Q: What does GGA-PBEsol give for C1 N1 Ta1 Ti1(112̄0) surface in R3m (thickness t = 4.6 Å)?
A: The mean distance to the nearest neighbour is 2.087 Å, the distance between the film's outermost nuclei is 3.186 Å and the shortest distance between two atoms is 2.023 Å.

Q: What does GGA-PBE give for Hf1 Sb2 Zn1(112̄0) surface in R3m (thickness t = 4.5 Å)?
A: The mean distance to the nearest neighbour is 2.714 Å, the distance between the film's outermost nuclei is 2.489 Å and the shortest distance between two atoms is 2.663 Å.

Q: What does GGA-PBEsol give for Al4 Co3(001) surface in C2/m (thickness t = 13.5 Å)?
A: The mean distance to the nearest neighbour is 2.364 Å, the distance between the film's outermost nuclei is 11.90 Å and the shortest distance between two atoms is 2.329 Å.

Task: estimate the GGA-PBE result for the (100) surface of LuZrAu4 in C2/m (4.4 Å film).
Answer: mean distance to the nearest neighbour 2.922 Å, distance between the film's outermost nuclei 2.992 Å and shortest distance between two atoms 2.894 Å

Task: estimate the GGA-PBEsol result for Pt1 Sb2(112̄0) surface in P3̄m1 (thickness t = 5.9 Å).
Answer: mean distance to the nearest neighbour 2.636 Å, distance between the film's outermost nuclei 4.421 Å and shortest distance between two atoms 2.610 Å

Task: estimate the GGA-PBEsol result for the (11-20) surface of Li2NbBiO6 in R-3 (10.4 Å film).
Answer: mean distance to the nearest neighbour 1.945 Å, distance between the film's outermost nuclei 9.717 Å and shortest distance between two atoms 1.767 Å

Task: estimate the PBE+D3(BJ) result for a two-dimensional structure of Mo1 S4 W1 in Pmma (1L).
Answer: mean distance to the nearest neighbour 2.405 Å, height between the outermost atoms 3.145 Å, lattice constant a 3.156 Å and lattice constant b 5.467 Å

Q: What does GGA-PBEsol give for Co1 Fe1 Pd1(110) surface in I4mm (thickness t = 5.8 Å)?
A: The mean distance to the nearest neighbour is 2.421 Å, the distance between the film's outermost nuclei is 3.946 Å and the shortest distance between two atoms is 2.296 Å.

Q: What does GGA-PBEsol give for Ge1 Ir1 Pt1 Si1(100) surface in Pmn2₁ (thickness t = 7.2 Å)?
A: The mean distance to the nearest neighbour is 2.374 Å, the distance between the film's outermost nuclei is 5.832 Å and the shortest distance between two atoms is 2.285 Å.

Task: estimate the GGA-PBEsol result for O4 Si1 Sn1(001) surface in P4̄2₁m (thickness t = 11.9 Å).
Answer: mean distance to the nearest neighbour 1.857 Å, distance between the film's outermost nuclei 10.36 Å and shortest distance between two atoms 1.775 Å

Task: estimate the GGA-PBEsol result for rocksalt LaSb(001) surface in Fm3̄m (thickness t = 9.7 Å).
Answer: mean distance to the nearest neighbour 3.183 Å, distance between the film's outermost nuclei 6.491 Å and shortest distance between two atoms 3.138 Å

Task: estimate the rev-vdW-DF2 result for a two-dimensional structure of α-GeS (layer count 2).
Answer: mean distance to the nearest neighbour 2.435 Å, height between the outermost atoms 7.907 Å and mean spacing of the layers 5.290 Å

Task: estimate the GGA-PBEsol result for Cd2 I1 P1(112̄0) surface in P3m1 (thickness t = 10.9 Å).
Answer: mean distance to the nearest neighbour 2.568 Å, distance between the film's outermost nuclei 9.271 Å and shortest distance between two atoms 2.421 Å

Task: estimate the GGA-PBE result for the (10-10) surface of ZrN in P63/mmc (5.5 Å film).
Answer: mean distance to the nearest neighbour 2.207 Å, distance between the film's outermost nuclei 4.069 Å and shortest distance between two atoms 2.186 Å

Task: estimate the GGA-PBEsol result for Ba2 Cu1 O3(001) surface in Immm (thickness t = 6.5 Å).
Answer: mean distance to the nearest neighbour 2.184 Å, distance between the film's outermost nuclei 3.806 Å and shortest distance between two atoms 1.896 Å

Task: estimate the GGA-PBEsol result for Bi2 Ir1(010) surface in P2₁/c (thickness t = 13.6 Å).
Answer: mean distance to the nearest neighbour 2.679 Å, distance between the film's outermost nuclei 12.40 Å and shortest distance between two atoms 2.604 Å

Q: What does GGA-PBEsol give for a two-dimensional structure of Ga1 In3 S3 Se1?
A: The mean distance to the nearest neighbour is 2.464 Å, the height between the outermost atoms is 5.230 Å, the lattice constant a is 7.606 Å, the lattice constant b is 13.20 Å, the mean distance from Se to its 3 nearest neighbours is 2.575 Å and the mean distance from S to its 3 nearest neighbours is 2.480 Å.

Task: estimate the GGA-PBEsol result for a slab cut parallel to the (001) plane of Co (around 10 angstroms thick, outermost cobalt swapped out for platinum).
Answer: mean distance to the nearest neighbour 2.445 Å, height between the outermost atoms 9.103 Å and distance from a replaced site to the nearest atom of the rest of the film 2.619 Å

Q: What does GGA-PBEsol give for B2 FeRh(110) surface (thickness t = 8.4 Å)?
A: The mean distance to the nearest neighbour is 2.535 Å, the distance between the film's outermost nuclei is 6.408 Å and the shortest distance between two atoms is 2.492 Å.

Q: What does GGA-PBEsol give for Mg1 Nb2 O5(001) surface in Cmcm (thickness t = 9.8 Å)?
A: The mean distance to the nearest neighbour is 1.923 Å, the distance between the film's outermost nuclei is 8.198 Å and the shortest distance between two atoms is 1.793 Å.

Task: estimate the GGA-PBEsol result for the (11-20) surface of ZrWTi2C4 in R-3m (7.8 Å film).
Answer: mean distance to the nearest neighbour 2.089 Å, distance between the film's outermost nuclei 6.333 Å and shortest distance between two atoms 2.003 Å

Task: estimate the GGA-PBE result for the (10-10) surface of hcp Al in P63/mmc (9.9 Å film).
Answer: mean distance to the nearest neighbour 2.799 Å, distance between the film's outermost nuclei 7.971 Å and shortest distance between two atoms 2.782 Å

Q: What does GGA-PBE give for Br2 Cs1 K1(112̄0) surface in R3̄m (thickness t = 7.5 Å)?
A: The mean distance to the nearest neighbour is 3.376 Å, the distance between the film's outermost nuclei is 5.182 Å and the shortest distance between two atoms is 3.290 Å.

Task: estimate the GGA-PBEsol result for Mg1 O4 Zn3(010) surface in Cm (thickness t = 8.1 Å).
Answer: mean distance to the nearest neighbour 1.921 Å, distance between the film's outermost nuclei 6.544 Å and shortest distance between two atoms 1.860 Å